| Crystal | Case | Functional | Remark | Result |
|---|---|---|---|---|
| chlorinated m-HfO2(-111) with 2.3 on-top Cl and 6.9 bridge-site Cl per nm² | recoil ejection of HfCl from the surface, collective outward surface-normal kick of HfCl, 5 Hf-O and 1 Hf-Cl substrate bonds, Hf 2.30 Å below the highest atom, 1.31 nm² cell, 0 K | RPBE on r2SCAN geometries | not checked against measurements | neutral HfCl removal energy at frozen geometry 16.70 eV |
| α-cristobalite SiO2(101) with 4.9 single silanols per nm² | Sn atom (in C5H15N2O3Sn; bonded to O and 2 N, and to O of the surface) of the adsorbed product of the step O-SnMe(NMe2)2* + O3 → O-Sn(NMe2)2(OOOMe)* (earlier: SnMe(NMe2)3 binds at O-H and loses NMe2 as HNMe2), coverage 0.61 per nm² | r2SCAN+rVV10 | the product may have lower forms | r(Sn-O) 2.03 Å; length of the shortest tin–nitrogen bond 2.04 Å; largest bonded Sn–N distance 2.06 Å; d(Sn–O_surf) 1.95 Å; Δz above the uppermost heavy atom of the adsorbate-free surface 1.6 Å |